Simulation summary

r²SCAN predicts that scheelite scandium vanadate (+1.5% biaxial strain in the (001) plane, other dimensions held) has a static dielectric constant ε_0 of 25.1.